Simulation summary

Crystal	Space group	Case	Method	Distance between the film's outermost nuclei other than H [Å]	Shortest distance between two atoms other than H [Å]
ordered Si<sub>0.5</sub>Ge<sub>0.5</sub>(010) slab	#44	hydrogen-terminated film, 19.4 Å thick	GGA-PBEsol	16.92	2.339